According to r2SCAN, an O atom (neighbours Ga at 1.85 Å (which has 4 O), Zn at 1.96 Å (3 O), Zn at 2.00 Å (4 O), Zn at 2.01 Å (4 O); 5.38 Å from the defect) at an O vacancy holding one H (charge 0; as H on metal; the missing O was bonded to 4 Zn; nearest metals Zn at 1.8 Å, Zn at 1.9 Å, Zn at 2.1 Å, Zn at 2.4 Å and Zn at 3.6 Å) in amorphous GaZnO_x (Ga/Zn = 1/5) (remark: a learned potential made the glass; this form is never the stable one in HSE06) has a net s spin on the atom (in its PAW sphere) of 0.005 electrons and a net p spin on the atom (in its PAW sphere) of 0.049 electrons.
At the optB86b-vdW on r2SCAN geometries level, dissolved La in cubic RuSi in Pm-3m (Δμ_i ≤ 0 and vacancy E_f ≥ 0 as the only bounds on the rich limits, no limits from other compounds) (remark: the same calculation in r2SCAN missed its lab check) shows an equilibrium activation energy of diffusion by Si vacancies, from its most stable site (Ru-rich) of 1.29 eV and an equilibrium activation energy of diffusion by Si vacancies, from its most stable site (Si-rich) of 1.89 eV.
According to PBEsol on rescaled r2SCAN geometries, cleavage through a sheet of Ni on Au sites in the (111) plane of Au in Fm-3m (3.39 Ni per nm² or 1 per 4 primitive cells of the plane, neutral cell, cut between atomic planes 2.38 Å apart) (remark: the same calculation in r2SCAN missed its lab check; may be of another magnetic state) has a change in the relaxed work of separation per Ni atom (its segregation energy from the crystal to the new surface, negative if it embrittles) of 0.49 eV and a relative change in the relaxed work of separation (from the pure crystal's) of 13.6 %.
At the PBEsol ΔSCF on r2SCAN+rVV10 geometries level, a surface Cu atom (bonded to O, and to C of the adsorbate; 0.7 Å below the adsorbate-free surface's top heavy atom) beside reacted SiMe3Cl (split into C3H9Si (on Cu and O) and Cl (on Cu)) on clean Cu₂O(111) (at a coverage of 0.81/nm²) (remark: its lab check passed, but had no case like this; another termination may be more stable; the surface is metastable, as it has a lower form; includes a rearrangement of the slab; its calibration, in a metal, may not carry over; other products may be lower; less sure for a transition metal in a compound) shows a core-level Cu 2p3/2 binding energy (from the vacuum level of the adsorbate-free surface, calibrated to one measured line) of 937.75 eV.
According to PBEsol on HSE06 geometries, Ga on P's site in zinc-blende GaP in F-43m (charge +1, spin 3/2, about Td symmetry, nucleus: Ga with 3 P at 2.34 Å and 1 Ga at 2.54 Å, 2.54 Å from the atom with the most spin, mean of 4 alike) (remark: the ground state is unsure; the isotropic part lacks core polarization) has an isotropic ⁶⁹Ga hyperfine coupling a of 69.7 MHz and an axial ⁶⁹Ga hyperfine coupling b (A∥ = a + 2b) of 19.6 MHz.
At the r2SCAN-D4/SMD//B3LYP-D4 level, the wet-etch step in which aqueous HF₂⁻ breaks the Si-Ge bond of the SiGe cluster model SiF₃-Ge(GeH₃)₃ (3 extra explicit H2O, [etchant] = 1 M, associative pathway) (remark: this method missed its lab check; the change with temperature is unreliable; rough, as its top isn't a saddle; ωB97M-V's barriers for Ge and SiGe are far above those from measured etch rates) shows a log10 of the Eyring rate per bond in s⁻¹ (80 °C, 1 mol/L of etchant) of 6.9.
According to r2SCAN-D4//ωB97X-D3(BJ), the gas-phase protolysis Rh(C2H4)2(acac) + N2H4 → Rh(NH2NH)(C2H4)2 + Hacac (Hacac: acetylacetone (enol), acac: acetylacetonate) (remark: the same calculation in ωB97M-V missed its lab check on activation energies; the saddle lies below the separated products; a lower saddle may exist) has an activation enthalpy at 298 K (from separated reactants, singlet path) of 77.3 kJ/mol.
According to optB86b-vdW on r2SCAN geometries, vacancy-mediated In diffusion in cubic HfN in Fm-3m (replacing hafnium, with a hafnium-site vacancy as its partner) (remark: not checked against measurements; activation energies built on it missed their lab check) has a migration barrier (in all three dimensions) of 4.59 eV and a top of the highest hop in which the guest moves (above the lowest guest-vacancy pair) of 1.66 eV.
According to HSE06+D3(BJ), interstitial oxygen close to the interface of a-HfO₂ on 1L WSe₂ (0.2 Å into the monolayer WSe2 from interface 1, bonded to 1 Hf + 1 Se at charge 0, bonded to 3 Hf at charge -2) (remark: one site in one model; this method missed its lab check) has an isotropic W-183 hyperfine coupling of the atom with the most spin (charge state -1) of 109.1 MHz.
According to HSE06, interstitial H near the interface of SiO2 on 4H-SiC(11-20) (1.5 Å into the 4H-SiC from interface 1, bonded to 1 C + 1 Si at charge +1, bonded to 2 Si at charge -1) (remark: one site in one model) has a net spin moment (charge state 0) of 1 μB, a length of the H atom's shortest bond, to C (charge state 0) of 1.080 Å, an intrinsic atomic orbital (IAO) charge of the H atom (charge state 0) of 0.17 e and a largest Hirshfeld spin of one atom, on Si (charge state 0) of 0.57 μB.
At the optB86b-vdW level, a bilayer of GaSe-type GaInS2 (S-In-Ga-S from the bottom) on SnS2 sliding from AbC AbbA to AbC BccB stacking (stacking written from the bottom layer up, anion sites capitalized, lattice mismatch fully accommodated by strain) (remark: not checked against measurements; this method probably binds layers somewhat too strongly) shows an interlayer binding energy (in AbC AbbA stacking) of 19.49 meV/Å², a sliding barrier (out of AbC AbbA stacking) of 16.70 meV per unit cell, a sliding barrier per area (out of AbC AbbA stacking) of 1.411 meV/Å² and a sliding barrier (out of AbC BccB stacking) of 15.48 meV per unit cell.
According to collision-limit rate theory on r2SCAN-D4//ωB97X-D3(BJ), the gas-phase protolysis Ni(tmeda)ClF + HF → Ni(tmeda)F2 + HCl (tmeda: tetramethylethylenediamine) (remark: the same calculation in ωB97M-V missed its lab check on rates; no saddle was found, and the real rate may be far lower) has a log10 of an upper bound on the rate constant in cm³ molecule⁻¹ s⁻¹ (100 °C, high-pressure limit) of -17.3, a log10 of an upper bound on the rate constant in cm³ molecule⁻¹ s⁻¹ (200 °C, high-pressure limit) of -15.5, a log10 of an upper bound on the rate constant in cm³ molecule⁻¹ s⁻¹ (300 °C, high-pressure limit) of -14.4 and a log10 of an upper bound on the rate constant in cm³ molecule⁻¹ s⁻¹ (400 °C, high-pressure limit) of -13.6.